{"compound": "PtTeSe", "space_group": "P3m1", "method": "optB86b-vdW", "net spin moment [μB/atom]": 0.0}